DFT results

Compound & Symmetry & System & Functional & Result \\
\hline
MgCd2Sc6In3 & C2/m & - & r2SCAN meta-GGA & elastic Debye temperature 298.4 K \\
Ca2SnSe4 & Pbam & - & r2SCAN meta-GGA & lattice constant a 7.448 Å; lattice constant b 11.92 Å; lattice constant c 4.144 Å \\
La8PtAs3Te4 & R-3m, no. 166 & Se_Te center (site 1 of 2), substitution level 1/8 & HSE06 hybrid DFT & substitution energy -0.49 eV \\
CdZn2Se2Te(11-20) surface & P3m1, no. 156 & 6.3 Å thick film & HSE06 hybrid DFT & mean distance to the nearest neighbour 2.483 Å; distance between the film's outermost nuclei 4.732 Å; shortest distance between two atoms 2.392 Å \\